Simulation summary

gaseous RhCp(C4H6), name: (butadiene)(cyclopentadienyl)rhodium
functional: binary-encounter-Bethe (BEB) theory on Hartree-Fock orbitals with an ωB97M-V threshold
remark: not checked against measurements; Hartree-Fock's electronic state may differ from DFT's
electron-impact TICS at 8 eV: 0.189 Å²
electron-impact TICS at 10 eV: 0.961 Å²
electron-impact TICS at 12 eV: 2.17 Å²
electron-impact TICS at 15 eV: 4.69 Å²
electron-impact TICS at 20 eV: 9.86 Å²
electron-impact TICS at 30 eV: 17.6 Å²